Simulation summary

- Ag3Cu7 (P4/mmm), (101) surface, 11.2 Å film: HSE work function 4.2 eV
- W6NbTa (Imm2), (100) surface, film thickness 7.9 Å: PET-MAD-S 1.6 (machine-learned potential) surface energy 3.9 J/m2
- SmCuSi (P63/mmc): HSE density of states within about 0.2 eV of the Fermi level 0.417 states/eV per atom, spin polarisation near the Fermi level 67.68 %, largest spin moment on one atom 5.141 μB
- pentamagnesium digallide (C2/c), (001) surface, film thickness 9.1 Å: HSE (remark: doubtful: it includes the strain energy of another functional's geometry) surface energy 0.7 J/m2
- RbCrS2O8 (P-3): GGA-PBEsol theoretical widest gap near the Fermi level 2.012 eV, theoretical gap between filled and empty levels 2.012 eV
- BaLaAgS3 (P21/m): vdW-DF2 hole mass (harmonic mean over directions) 0.764 m_e
- Ge7C (Imm2), V_Ge^0 center (site 1 of 7), 32-atom supercell, Ge-rich conditions: GGA-PBEsol (remark: doubtful) defect formation energy 1.7 eV
- Bi2O2Se (I4/mmm): HSE theoretical widest gap near the Fermi level 1.127 eV, theoretical gap between filled and empty levels 1.127 eV
- GaBaP2O8 (C2/m), Se_P center, substituted fraction x = 1/8: GGA-PBEsol (remark: doubtful: the average over energy may be far from the value at the Fermi level itself, and can even change the other way) density of states within about 0.4 eV of the Fermi level 0.596 states/eV per atom
- CuAu8 (I4/mmm), O_i^0 center, 27-atom supercell, Cu-rich conditions: r2SCAN+D3(BJ) defect formation energy 1.1 eV
- RhU2C2 (I4/mmm): mBEEF net moment 0.5 μB/atom
- Co4Rh (I4/mmm), (001) surface, film thickness 8.7 Å: PBEsol+DMFT theoretical band gap 0.0 eV
- AgScSe2 (P-421m), V_Ag^0 center, relative to the pure elements, supercell of 32 atoms: optB88-vdW defect formation energy 0.2 eV
- lanthanum zirconate pyrochlore, Ru_Zr center, substituted fraction x = 1/8: r2SCAN+rVV10 net spin moment of the cell 2 μB, largest spin moment on one atom 1.377 μB
- Zr2NbPd (P4/mmm): HSE (remark: doubtful: it includes the strain energy of another functional's geometry) energy of formation -0.4 eV/atom
- Zn4Pd5Sc (P4/mmm), (110) surface, film thickness 4.5 Å: GGA-PBEsol surface energy 1.3 J/m2